formula; symmetry; case; functional; remark; result; measured
Fe2CoPd; C2/m; -; PBEsol; -; "lattice parameter a 5.181 angstrom; unit-cell parameter b 7.198 angstrom; c 2.592 angstrom; theoretical density 9.518 g/cm3; mean nearest-neighbour distance 2.566 angstrom; mean bond length at the Co site for 12-fold coordination 2.576 angstrom"; -
CdSn2Se2Te; P3m1; under biaxial strain of +3% in the (0001) plane; PET-MAD-S 1.6 (machine-learned potential); -; atomic volume 28.5 Å³ per atom; -
α-molybdenum(IV) telluride; -; under biaxial strain of -2% in the (0001) plane; r2SCAN+rVV10; -; "lattice parameter a 3.475 angstrom; c 14.36 angstrom; theoretical density 7.765 g/cm3; mean nearest-neighbour distance 2.711 angstrom; minimum first-shell distance around Te 2.711 angstrom; longest center-to-vertex distance in the Te coordination polyhedron 2.711 angstrom"; "unstrained MoTe2 (2H, P63/mmc): a = 3.517 Å; unstrained MoTe2 (hexagonal, P63/mmc): density = 7.7 g/cm³ (298 K)"
Ti4In; Immm; -; r2SCAN; -; atomic volume 18.1 Å³ per atom; -
MgHgTe2; P-4m2; -; LDA; -; ΔE_mix vs. F-43m HgTe and F-43m MgTe 13.69 meV/atom; -
Sr2Ca2Zn2P2BiSb; Cm; -; PBEsol; -; atomic volume 25.9 Å³ per atom; -
Rb2YSbTe4; P2/m; -; PBEsol; -; atomic volume 36.3 Å³ per atom; -
Ti2Ir3Ga; P4/mmm; -; PBEsol; without LO-TO splitting; maximum zone-center phonon frequency (no LO-TO splitting) 271 cm-1; -
V2HfWS8; Pmm2; lattice fixed to that of V2TiWS8; r2SCAN; -; magnetization M 0.14 μB per atom; -
B20 PtAl; -; -; PBEsol; without LO-TO splitting; maximum zone-center phonon frequency (no LO-TO splitting) 345 cm-1; -
TaSi5C4Ge2; P3m1; -; PBEsol; -; electronic density of states near the Fermi level (within about 0.4 eV) 0.299 states/eV per atom; -
AgMgZnGaS4; I-4; -; SevenNet-0 (machine-learned potential); -; compression modulus 59 GPa; -
PtFe2; Fm-3m; -; r2SCAN+SOC; -; "electronic density of states near the Fermi level (within about 0.2 eV) 0.780 states/eV per atom; maximum local spin moment 3.328 μ_B; max. abs. orbital moment on a single atom 0.104 μ_B"; -
Ti6SnSb2; P-62m; -; PBEsol; without LO-TO splitting; maximum zone-center phonon frequency (no LO-TO splitting) 315 cm-1; -
CdBe4SSe4; I-4m2; -; HSE06; -; atomic volume 18.5 Å³ per atom; -
GeBiO2I; I4mm; -; HSE06; -; calculated band gap E_g 2.62 eV; -
calcium polonide (CaPo); Fm-3m; -; r2SCAN; -; atomic volume 34.9 Å³ per atom; -
WPtAu; I4mm; lattice fixed to that of WPtNi; PBEsol; -; "e-ph resistivity at room temperature (I ∥ ab) 6.757 μΩ cm; phonon resistivity ρ_ph parallel to c at room temperature 8.800 μΩ cm; total EPC strength λ 0.264; mean free path of electrons at room temperature 13.50 nm"; -
Li5CuO4; C2/m; -; PBEsol+DMFT; -; "largest persistent d-electron local moment in the paramagnet 0.000 μ_B; largest instantaneous d-electron local moment 0.817 μ_B"; -
Co3NiSi8; Pm-3m; under biaxial strain of +1.5% in the (110) plane; PBEsol; -; "total EPC strength λ 0.300; mean free path of electrons at room temperature 13.98 nm"; -
Zr2Te3SeCl4; Cm; -; PET-MAD-S 1.6 (machine-learned potential); -; atomic volume 30.3 Å³ per atom; -
yttrium hypocarbide (Y2C); Cmcm; -; HSE06; -; calculated band gap E_g 0.00 eV; Y2C (R-3m): band gap = 0 eV (metallic, no gap)
KLiMgO2; C2/m; -; HSE06; -; calculated band gap E_g 5.09 eV; -
TaVO5; P-1; -; r2SCAN; -; formation enthalpy -2.74 eV per atom; -
B3N2P; Imm2; -; SOGGA11; -; atomic volume 7.5 Å³ per atom; -
YCuIn5; P4/mmm; -; optB88-vdW; -; electronic density of states near the Fermi level (within about 0.2 eV) 0.456 states/eV per atom; -
Y6Zn3HgIn2; I4mm; -; PBEsol; -; formation enthalpy -0.47 eV per atom; -
SnGe2SSeTe; Cm; -; PBEsol; -; "theoretical density 5.769 g/cm3; mean nearest-neighbour distance 2.670 angstrom; lattice parameter a 20.40 angstrom; unit-cell parameter b 4.041 angstrom; c 7.453 angstrom; β angle of the conventional unit cell 109.7 degrees"; -
AlBN2; R3m; +0.75% uniaxial strain along [0001]; PBEsol; without LO-TO splitting; maximum zone-center phonon frequency (no LO-TO splitting) 1139 cm-1; -
YSc2InN4; P4mm; +0.75% biaxial strain in the (001) plane; HSE06; -; calculated band gap E_g 1.46 eV; -
Ba4Mg2BiAsSb2; Pm; -; HSE06; -; calculated band gap E_g 1.10 eV; -
Li3TaSe4; P-43m; lattice fixed to that of Li3TaS4; HSE06; -; calculated smallest direct gap 3.806 eV; -